First-principles data

Q: What does PBE give for Hf2TiWSi8 (C222)?
A: The density of states within about 0.4 eV of the Fermi level is 0.305 states/eV per atom.

Q: What does PBEsol give for Pb3ZrTi2O9 (Pm) (-1.6% uniaxial strain along [001])?
A: The computed band gap is 2.04 eV.

In the lab, MnSi (B20, P213) shows an ordered moment of 0.4 μB (for Mn, approximate, helical ordered state).
Task: estimate the optB88-vdW result for MnSi (F-43m).
Answer: density of states within about 0.2 eV of the Fermi level 0.633 states/eV per atom, mean Fermi velocity 4.534 10⁵ m/s, spin polarisation near the Fermi level -17.32 % and largest spin moment on one atom 2.516 μB

Task: estimate the PBE result for CuFe4AlSe8 (F-43m) (on the lattice of CuCo4AlSe8).
Answer: mean distance to the nearest neighbour 2.392 Å and mean distance from the Fe site to its 6 nearest neighbours 2.421 Å

Q: What does PBE+D3(BJ) give for SnPtS2Se2 (Pm)?
A: The lattice constant a is 5.349 Å, the lattice constant b is 3.725 Å, the lattice constant c is 6.407 Å, the density is 6.972 g/cm³, the mean distance to the nearest neighbour is 2.483 Å and the β of the conventional cell is 90.75 °.

Q: What does r2SCAN give for Al5P3AsSb (R3m)?
A: The formation energy is -0.57 eV per atom.

Q: What does PBE give for BaTeO4 (F-43m)?
A: The formation energy is -1.16 eV per atom.

Task: estimate the PBEsol result for InGa2Sb3 (Imm2) (+2% biaxial strain in the (001) plane, other dimensions held).
Answer: energy relative to the unstrained cell 7.483 meV/atom and mean in-plane stress, positive in tension 1.959 GPa

Q: What does LDA give for LiZnSn2 (P-3m1) (remark: doubtful: it includes the strain energy of another functional's geometry)?
A: The formation energy is -0.08 eV per atom.

Task: estimate the PBEsol result for TaC (P-6m2) (on the lattice of TaN).
Answer: density of states within about 0.2 eV of the Fermi level 0.713 states/eV per atom and mean Fermi velocity 4.192 10⁵ m/s

Task: estimate the PBEsol result for MnFeNi2 (Pmmm) (-2% biaxial strain in the (001) plane).
Answer: lattice constant a 2.433 Å, lattice constant b 3.472 Å, lattice constant c 5.027 Å, density 8.922 g/cm³, mean distance to the nearest neighbour 2.433 Å and shortest distance from Mn to its first shell of neighbours 2.433 Å

Task: estimate the LDA result for WReS3Se (P3m1) (remark: doubtful: it includes the strain energy of another functional's geometry).
Answer: formation energy -0.73 eV per atom

Task: estimate the LDA result for ScGaO3 (P6_3/mmc).
Answer: computed band gap 3.02 eV

Measurements on unstrained MgTe (β, wurtzite, P63mc) find a band gap of 3.49 eV (direct).
Q: What does PBE give for wurtzite MgTe (P63mc) (+4.5% biaxial strain in the (10-10) plane, other dimensions held)?
A: The computed smallest direct gap is 1.872 eV.

Q: What does PBE give for PdFePt3Ni3 (P-4m2)?
A: The density is 14.21 g/cm³, the mean distance to the nearest neighbour is 2.601 Å, the lattice constant a is 3.784 Å, the lattice constant c is 7.536 Å and the mean distance from the Pd site to its 12 nearest neighbours is 2.736 Å.

Q: What does rVV10 give for WMoSe2Te2 (P3m1)?
A: The lattice constant a is 3.475 Å, the lattice constant c is 13.72 Å, the density is 8.023 g/cm³ and the mean distance to the nearest neighbour is 2.644 Å.

Q: What does PBEsol give for Hf3Zr2O10 (I4/mmm) (+3% biaxial strain in the (001) plane)?
A: The volume is 11.2 Å³ per atom.

Q: What does GFN1-xTB (tight binding) give for InGaAlP3 (P3m1) (+2% biaxial strain in the (0001) plane)?
A: The volume is 23.7 Å³ per atom.

Task: estimate the PBEsol result for rhombohedral Al4C3 (+3% biaxial strain in the (0001) plane).
Answer: energy relative to the unstrained cell 25.74 meV/atom and mean in-plane stress, positive in tension 11.28 GPa

Q: What does mBJ give for LuAlGa2O6 (Cm) (remark: doubtful)?
A: The hole mass (harmonic mean over directions) is 1.596 m_e.

Task: estimate the PET-OMat-S (machine-learned potential) result for Ga2AsSb (Pmn2_1) (remark: without LO-TO splitting).
Answer: highest zone-center phonon 243 cm⁻¹

Task: estimate the PBEsol result for YGa2N3 (Immm).
Answer: electron effective mass 0.12 electron masses

As measured, TiO (C2/m) has a formation enthalpy of -542.7 kJ/mol (monoclinic, 298 K).
Task: estimate the revPBE result for α-TiO (remark: doubtful: it includes the strain energy of another functional's geometry).
Answer: formation energy -2.32 eV per atom

Task: estimate the PBEsol result for YNi3 (Pm-3m).
Answer: formation energy -0.22 eV per atom